Crystal, Symmetry, System, Method, Remark, Result
the reaction Ni(dmap)2* → Ni(CH3N(CH3)CHCH(CH3)O)(dmap)* + H* on Ni/Si-terminated NiSi(111) precovered with 7.8 Ni per nm², -, "1.54 nm² cell, dmap: 1-dimethylamino-2-propoxide", harmonic transition-state theory on r²SCAN+rVV10//rev-vdW-DF2, "the same calculation in rev-vdW-DF2 missed its lab check on clean surfaces' barriers; may be too fast, as any rise to the separated fragments isn't counted", log10 of the forward rate constant in s⁻¹ (200 °C) -1.1; log10 of the forward rate constant in s⁻¹ (300 °C) 1.4; log10 of the forward rate constant in s⁻¹ (400 °C) 3.1; log10 of the reaction probability per collision from the gas (300 °C) 0.0
cyclo-CH₂CH₂CH₂CH₂CH₂CH adsorbed on the Al/Ru-terminated RuAl(110) surface, -, -, rev-vdW-DF2, -, net Bader charge on the adsorbate -0.29 e; work function change on adsorption (one adsorbate per 1.01 nm²) -0.96 eV; highest harmonic wavenumber of the adsorbate 2982 cm-1
amorphous In-Ga mixed oxide with a molar In-to-Ga ratio of 2:1, -, "Ga atom (bonded to 4 O; 2.51 Å from the defect) at an O vacancy with one H 4.4 Å away (charge +1; as H on metal; the missing O was bonded to 1 In and 2 Ga; the metals nearest to the vacant site are Ga at 2.1 Å, Ga at 2.5 Å, In at 2.7 Å, In at 3.1 Å and Ga at 3.2 Å)", r²SCAN, "not checked against measurements; a learned potential made the glass; without the cell's charged background, about 0.2 eV higher per unit of positive charge; with the core hole its sign may differ", initial-state Ga 1s binding-energy shift (relative to its element's mean in the defect-free film) 0.41 eV; initial-state Ga 1s binding-energy shift (relative to the same atom without the defect) 0.46 eV
amorphous In-Zn mixed oxide with a molar In-to-Zn ratio of 1:1, -, "O atom (bonded to 1 In and 2 Zn; 3.04 Å from the defect) at an O vacancy (charge +2; the missing O was bonded to 1 In and 2 Zn; nearest metals Zn at 2.0 Å, Zn at 2.1 Å, In at 2.2 Å, Zn at 3.4 Å and Zn at 3.6 Å)", LAK on r²SCAN geometries, such values missed their lab check; a learned potential made the glass, quadrupole coupling C_Q of ¹⁷O 4.22 MHz
amorphous SiO₂ with 4.1 OH/nm², -, "band of the symmetric C-H stretch of CH3 bonded to C (one mode per cell) at the reacting site before the step O-H* + O-Ru(EtCp)* → (O)2Ru* + EtCpH (earlier: Ru(EtCp)(dmpd) binds at O-H and loses dmpd as Hdmpd; dmpd = 2,4-dimethylpentadienyl), computational cell 1.5 nm² in area", GGA-PBEsol, "one small patch, and a learned potential made the glass", mean length of the stretching bonds 1.103 Å
amorphous In-Ga mixed oxide with a molar In-to-Ga ratio of 3:1, -, "13 non-hydroxyl O atoms (those within 4 Å of the defect) at interstitial H (charge -1; as a hydroxyl; nearest metals Ga at 2.3 Å, In at 2.7 Å, In at 2.8 Å, In at 2.9 Å and In at 3.1 Å)", r²SCAN, "not checked against measurements; a learned potential made the glass; metals trap two of the electrons, and in HSE06 such forms are almost never as stable as charge +1; includes a lasting rearrangement of the glass; without the cell's charged background, about 0.2 eV higher per unit of positive charge", mean initial-state O 1s binding-energy shift (relative to the same atoms without the defect) -0.15 eV
cristobalite-like GeSe2, I-42d, interstitial K, DD-RSH-CAM, this charge state isn't settled, "distance from the K atom to its nearest neighbour, Se (charge -1) 2.89 Å; distance from the K atom to its nearest neighbour, Se (charge -3) 2.96 Å"
"bare Si(100), with buckled dimers (p(2×2))", -, "one impact of a neutral 50 eV Xe atom, incident along the normal, aimed at a point 0.1 Å from the highest Si atom, on a line that passes 0.10 Å from Si at the top and 1.82 Å from Si 1.4 Å below the top, slab at 0 K, depths below the host's highest atom, negative above it", r²SCAN molecular dynamics, "one trajectory, not a mean", distance from the projectile to its nearest atom (at 1.3 fs) 4.15 Å; distance from the projectile to its nearest atom (at 8.9 fs) 3.50 Å; distance from the projectile to its nearest atom (at 16.5 fs) 2.86 Å; distance from the projectile to its nearest atom (at 24.2 fs) 2.27 Å; distance from the projectile to its nearest atom (at 32.2 fs) 1.85 Å; distance from the projectile to its nearest atom (at 34 fs) 1.83 Å
amorphous Ga-Zn mixed oxide with a molar Ga-to-Zn ratio of 1:1, -, "O atom (bonded to 2 Ga and 1 Zn at 1.88 to 1.92 Å), defect-free, melt-quenched sample 6", HSE06 on r²SCAN geometries, such values missed their lab check; a learned potential made the glass, quadrupole coupling C_Q of ¹⁷O 3.81 MHz
"substitutionally Sb-doped Zn₂SnO₄ (P₄₁₂₂) (25% of Sn sites, 3.1×10²¹ cm⁻³)", -, "periodically repeated neutral dopants, lattice constants fixed at the undoped r2SCAN values, no SOC", LAK on r²SCAN geometries, the same calculation in HSE06 missed its lab check, calculated change in the band gap (undoped host with as many electrons in jellium) -0.020 eV; rise of the absorption edge (undoped host with as many electrons in jellium) 1.897 eV; optical effective mass (undoped host with as many electrons in jellium) 0.571 m_e; unscreened plasma energy (undoped host with as many electrons in jellium) 2.73 eV
hydroxylated m-HfO₂(1̄11) slab with 2.3 singly coordinated and 2.3 bridge-bonded OH groups per nm² of surface, -, "surface O atom (bonded to Hf, and to Hf of the adsorbate; accepting an H bond from O; level with the adsorbate-free surface's top heavy atom) beside the adsorbed product of the step O-Hf(C5H5)(NMe2)2* + O → O-Hf(C5H5)(NMe2)(NMeCH2)* + OH (earlier: HfCp(NMe2)3 binds at O-H and loses NMe2 as HNMe2), 0.76 nm⁻² coverage", r²SCAN on r²SCAN+rVV10 geometries, the product may have lower forms, "Bader charge of O (ground state) -1.25 e; Bader charge of O (with the core hole, counting its charge) -0.76 e"
ZrSi, "Cmcm, No. 63", oxygen interstitial complexed with a missing zirconium atom, RPBE + defect scattering theory, not checked against measurements, residual resistivity in the dilute limit (averaged over directions) 71.2 μΩ cm per at.%
wurtzite GaN co-doped with Zn (16.7% of cation sites) and Zr (16.7% of cation sites), -, "biaxially strained (+2%) (0001) film, single Ga₃₂Zn₈Zr₈N₄₈ SQS, coherent polarization reversal through the layered hexagonal phase", LDA, the same calculation in r2SCAN+rVV10 missed its lab check; real films switch at far lower fields, intrinsic coercive field from the path's steepest slope (forward) 24.1 MV/cm; intrinsic coercive field from the path's steepest slope (backward) 23.9 MV/cm
hexagonal La₂O₃, -, "substitutional fluorine on the oxygen site complexed with substitutional zirconium on the lanthanum site, charge -1, spin 1/2, on the O site with 6 La at a mean 2.73 Å, about C1 symmetry, nucleus: La with 6 O at 2.35 to 2.93 Å and 1 F at 2.77 Å, with the most spin", HSE, the cell is far too small for this state; the isotropic part lacks core polarization, principal ¹³⁹La hyperfine value (smallest in size) 23.0 MHz; principal ¹³⁹La hyperfine value (middle in size) 23.5 MHz; principal ¹³⁹La hyperfine value (largest in size) 47.9 MHz
monoclinic Ga₂O₃, -, "substitutional lead on the gallium site, charge -1, on the Ga site with 6 O at 1.94 to 2.07 Å, atom: O with 2 Ga at 1.79 Å and 1 Pb at 2.28 Å, 2.3 Å from the defect", r²SCAN ΔSCF, such values missed their lab check, core-level O 1s binding-energy shift (relative to the same site in the perfect crystal) -1.28 eV; core-level O 1s binding-energy shift (relative to the mean over O's sites in the perfect crystal) -1.15 eV; initial-state part of the O 1s shift (relative to the same site in the perfect crystal) -1.13 eV; final-state (screening) part of the O 1s shift (relative to the same site in the perfect crystal) -0.15 eV
neutral In–O bond hydrolysis in InF₂(H₂O)–OIn(OH)₂(H₂O) (In₂O₃ cluster model) in water, -, hydrolytic cleavage in neat water with 3 additional explicit waters, ωB97M-V/SMD//B3LYP-D4, "this method missed its lab check; the metal has fewer neighbors than in many solids, so may react far more easily than its film; the metal may hold too few waters; ωB97M-V's barriers on metals are below measured ones; forms with a further bridge, which can be much lower, were left out", "Gibbs energy barrier at 25 °C (largest rise from the reactants or any minimum reached first) 45.2 kJ/mol; log10 of the Eyring rate per bond in s⁻¹ (25 °C, in pure water) 4.9"
clean InP(110), -, "reaction CBr4(g) → CBr3* + Br* (dissociative adsorption; CBr3 goes to the P atom and Br to the In atom) at two bonded surface atoms (bare In and bare P), 1.47 nm² cell", r²SCAN+rVV10, -, zero-point correction to the adsorption energy before reaction 0.00 eV; zero-point correction to the reaction energy (from the separated reactants to the product) 0.01 eV
"fluorinated bixbyite In2O3(111), with 3.4 F per nm²", -, "ligand transfer F* + HBr → Br* + HF, which hands Br to a top In atom (originally bonded to 3 O and 3 F), 1.78 nm² cell", RPBE//r²SCAN+rVV10, not checked against measurements, "reaction energy (from the separated reactants to the separated products) -0.31 eV; reaction energy (from the separated reactants to the adsorbed products, before desorption) -0.46 eV; desorption energy of the gaseous product 0.14 eV"
gas-phase oxidative addition of Si₂H₆ to Mo(CH₂CHCHCH₂)₂ to form Mo(CH₂CHCHCH₂)₂(SiH₃)₂, -, -, transition-state theory with Eckart tunneling on r²SCAN-D4//ωB97X-D3(BJ), "the same calculation in ωB97M-V missed its lab check on rates; needs a change of spin, so may be far slower; may be far slower at low pressure; a path in another spin may be far faster", "log10 of the rate constant in cm³ molecule⁻¹ s⁻¹ (100 °C, triplet path, high-pressure limit) -18.3; log10 of the rate constant in cm³ molecule⁻¹ s⁻¹ (200 °C, triplet path, high-pressure limit) -17.7; log10 of the rate constant in cm³ molecule⁻¹ s⁻¹ (300 °C, triplet path, high-pressure limit) -17.2; log10 of the rate constant in cm³ molecule⁻¹ s⁻¹ (400 °C, triplet path, high-pressure limit) -16.8"
dissociation of adsorbed SiCl₄ into SiCl₃* and Cl* on Si-terminated NiSi₂(111) bearing 1.7 PF₃ per nm², -, slab area 1.15 × 10⁻¹⁴ cm² per cell, harmonic transition-state theory on r²SCAN+rVV10//rev-vdW-DF2, "the same calculation in rev-vdW-DF2 missed its lab check on clean surfaces' barriers; any barrier to entering the layer is left out; only an estimate, as no saddle converged; may be too fast, as any rise to the separated fragments isn't counted", "log10 of the reaction probability per collision from the gas (300 °C, if the layer doesn't block it) -5.2"
reaction ZrCp2* → Zr(Cp)* + (Cp)* on Al-terminated D023-ZrAl3(110), -, -, harmonic transition-state theory on RPBE//rev-vdW-DF2, the saddle is mainly another motion than the bond's breaking, "log10 of the forward rate constant in s⁻¹ (200 °C) 12.6; log10 of the forward rate constant in s⁻¹ (300 °C) 12.7; log10 of the forward rate constant in s⁻¹ (400 °C) 12.7; log10 of the backward rate constant in s⁻¹ (300 °C, per site at unit coverages) 5.3"
C_2O≡Si• center near the SiO₂/3C-SiC(001) interface, -, "0.8 Å into the 3C-SiC from interface 2, total charge 0, reaction: Si• + H2 → Si-H + H", r²SCAN+rVV10, one path at one site in one model; the same calculation in HSE06 missed its lab check, forward barrier 1.27 eV; reverse barrier 0.06 eV; reaction energy (final less initial state) 1.21 eV
N₂H₄* → NH₂NH* + H* on Mo(110) already carrying 3.6 × 10¹⁴ PF₃/cm², -, slab area 1.12 × 10⁻¹⁴ cm² per cell, rev-vdW-DF2, not checked against measurements, reaction energy (each species adsorbed separately) -0.98 eV
an intermediate of the gas-phase ligand exchange Pt(acac)2 + SiH(CH3)3 → PtH(acac) + Si(CH3)3(OC(CH3)(CHC(CH3)(O))), -, "singlet, whose only reacting bonds are the old Pt-O and the new Pt-H; acac: acetylacetonate", ωB97X-D3(BJ), -, entropy at 298 K and 1 bar relative to the separated reactants -154.7 J/(mol K); Pt-Si distance (additional bond between the two reactants) 2.31 Å; Pt-Si Mayer bond order (additional bond between the two reactants) 0.92; total Hirshfeld charge on the first reactant's atoms 0.06 e